{"compound": "ZnY6Ge2S14", "space_group": "P3", "method": "DFT-r2SCAN", "ΔHf [eV/atom]": -1.75}